First-principles data

## ordered Hf₀.₅Zr₀.₅O₂ (No. 7), tungsten dopant on a hafnium site (W_Hf), polar orthorhombic phase, Hf and Zr in alternate (001) planes, charge -1, spin 3/2, about C1 symmetry, nucleus: Zr with 7 O at 2.05 to 2.29 Å, 3.42 Å from the atom with the most spin
HSE06 hybrid DFT results
remark: hardly checked against measurements for such a metal; the isotropic part is numerically unsure by about 3 MHz; the isotropic part lacks core polarization
a_iso(⁹¹Zr): -4.17 MHz

## m-zirconium dioxide, vacancy–lanthanum complex (V_O–La_Zr), charge -2, spin 1/2, on the O site with 3 Zr at a mean 2.09 Å, about C1 symmetry, nucleus: Zr with 7 O at 2.06 to 2.26 Å, 3.55 Å from the atom with the most spin
DD-PBE0 on HSE06 geometries results
remark: hardly checked against measurements for such a metal; much of the isotropic part may be the PAW potential's error; the isotropic part is numerically unsure by about 3 MHz; the orbital term is left out, and may be large; the isotropic part lacks core polarization
a_iso(⁹¹Zr): -6.96 MHz